First-principles data

We ran r2SCAN on Hg1 Pd1 Te1 (Pnma, No. 62) and found that its bulk modulus is 26 GPa.

We ran r2SCAN+U on Fe1 O3 Rh1 (R3c, No. 161) and found that its bulk modulus is 233 GPa.